Simulation summary

crystal, space group, system, theory, remark, result
GaGeP, P3m1, +4.5% shear strain between [0001] and [11-20], HSE06 hybrid DFT, -, average nearest-neighbor distance 2.367 Å; shortest Ge–neighbor distance in the first coordination shell 2.352 Å; longest Ge–neighbour distance in the first coordination sphere 2.474 Å
PtCoO2, "R-3m, No. 166", "+2.4% equibiaxial strain in (0001), other strain components zero", r2SCAN meta-GGA, -, average nearest-neighbor distance 1.944 Å; shortest Co–neighbor distance in the first coordination shell 1.922 Å; longest Co–neighbour distance in the first coordination sphere 1.922 Å
antiperovskite Sr3NSb, Pm-3m, "-3% biaxial strain in the (001) plane, other dimensions held", r2SCAN meta-GGA, -, average nearest-neighbor distance 2.744 Å; shortest Sb–neighbor distance in the first coordination shell 3.563 Å; longest Sb–neighbour distance in the first coordination sphere 3.618 Å
In2Al5As4Bi3, "R3m, No. 160", with the lattice vectors of In2Al5As4Sb3, r2SCAN meta-GGA, -, average nearest-neighbor distance 2.528 Å; Bi-site bond length averaged over the 4 nearest neighbours 2.715 Å
chalcopyrite CuGaSe2, -, "+2.25% equibiaxial strain in (110), other strain components zero", r2SCAN meta-GGA, -, average nearest-neighbor distance 2.445 Å; shortest Se–neighbor distance in the first coordination shell 2.440 Å; longest Se–neighbour distance in the first coordination sphere 2.471 Å
TaTi3CN3, "P3m1, No. 156", with the lattice vectors of TaW3CN3, DFT (PBEsol), -, average nearest-neighbor distance 1.972 Å; Ti-site bond length averaged over the 4 nearest neighbours 1.993 Å
BiSeO, "I4/mmm, No. 139", "uniaxial strain ∥ [001]: +2%, transverse dimensions constant", DFT (PBEsol), -, average nearest-neighbor distance 2.361 Å; shortest Se–neighbor distance in the first coordination shell 2.368 Å; longest Se–neighbour distance in the first coordination sphere 2.368 Å
SnZnO2, "I41/amd, No. 141", -, r2SCAN meta-GGA, doubtful, average nearest-neighbor distance 2.077 Å
GeS2, "I-42d, No. 122", "+3% equibiaxial strain in (001), other strain components zero", HSE06 hybrid DFT, -, average nearest-neighbor distance 2.234 Å; shortest Ge–neighbor distance in the first coordination shell 2.234 Å; longest Ge–neighbour distance in the first coordination sphere 2.234 Å
SrCa5O6, "C2/m, No. 12", "-1.5% equibiaxial strain in (001), other strain components zero", r2SCAN meta-GGA, -, average nearest-neighbor distance 2.355 Å; shortest Sr–neighbor distance in the first coordination shell 2.470 Å; longest Sr–neighbour distance in the first coordination sphere 2.476 Å
Hf3ZrRh2, "P4/mmm, No. 123", with the lattice vectors of Hf3TaRh2, DFT (PBEsol), -, average nearest-neighbor distance 2.805 Å; Zr-site bond length averaged over the 14 nearest neighbours 3.138 Å
RuPt, "P4/mmm, No. 123", +3.6% [100]/[001] shear strain, r2SCAN meta-GGA, -, average nearest-neighbor distance 2.701 Å; shortest Pt–neighbor distance in the first coordination shell 2.701 Å; longest Pt–neighbour distance in the first coordination sphere 2.771 Å